Crystal & Space group & Method & Calculated band gap [eV] \\
\hline
hexagonal intermetallic Ca3Zn & P-6m2, #187 & HSE & 0.00 \\